An O atom (bonded to 1 Si at 1.70 Å and 2 Al at 1.85 to 1.94 Å; 4.7 Å from the defect's centre; 0.8 Å into the amorphous Al2O3 from the interface) at an O vacancy (charge +2; 2.6 Å into the amorphous Al2O3 from the interface) in a stack of amorphous Al2O3 film on amorphous SiO2 was studied in HSE06 (remark: one small model of the interface), where its ground-state intrinsic atomic orbital charge q_IAO of O equals -0.87 e.
An O atom (bonded to 3 Zr at 1.96 to 2.18 Å; 3.3 Å from the defect's centre; 1.6 Å into the amorphous ZrO2 from the interface) at an O vacancy (charge +2; 2.8 Å into the amorphous ZrO2 from the interface) in a stack of amorphous ZrO2 film on amorphous SiO2 was studied in HSE06 (remark: one small model of the interface; includes a wider rearrangement of the stack; atoms move off their sites), where its ground-state intrinsic atomic orbital charge q_IAO of O equals -0.77 e.
An O atom (bonded to 3 Al at 1.74 to 1.84 Å; 2.9 Å from the defect's centre; 1.6 Å into the amorphous Al2O3 from the interface) at an O vacancy with added 2 F (charge 0; 0.7 Å into the amorphous In3GaZn2O8 from the interface) in a stack of amorphous Al2O3 film on amorphous In3GaZn2O8 was studied in HSE06 (remark: one small model of the interface), where its ground-state intrinsic atomic orbital charge q_IAO of O equals -0.92 e.
Within HSE06, an O atom (bonded to 2 Si at 1.63 to 1.64 Å with an angle of 143°; 4.3 Å from the defect's centre; 0.6 Å into the amorphous SiO2 from the Si0.75Ge0.25/SiO2 interface at the channel's upper face) at a Si vacancy with added H (charge 0; spin moment 1 μB; 2.7 Å into the Si0.75Ge0.25 from the Si0.75Ge0.25/SiO2 interface at the channel's upper face) in a stack of HfO2/SiO2 dielectric stack on the (001) surface of Si0.75Ge0.25 constrained in plane to the Si lattice constant (remark: one small model of the interface; the alloy is an ordered stand-in) is found to have a ground-state intrinsic atomic orbital charge q_IAO of O of -0.91 e.